Simulation summary

Formula & Case & Theory & Remark & Segregation energy from a substitutional site in bulk Mo (negative if bound) [eV] \\
\hline
palladium at the coincidence-lattice interface of molybdenum (110) with the tantalum-terminated (0001) face of WC-type TaN & solute replacing the most compressed Mo atom, one per 1.05 nm², 15:14 surface-cell coincidence, 0.4° rotation, strain on TaN 1.4% and -0.7% & r²SCAN & not checked against measurements; an idealized interface, with no sites tried inside the TaN & 0.18 \\
Sc at the coincidence interface of Mo(110) with Al-terminated α-Al2O3(0001) & substituting on the most compressed Mo site, one solute atom per 0.77 nm², matched at 11:4 surface cells, rotated by 7.1°, Al2O3 strained by 2.4% and -3.9% & r²SCAN & not checked against measurements; an idealized interface, with no sites tried inside the Al2O3; the cell's two interfaces act on each other across the thin layer & -1.29 \\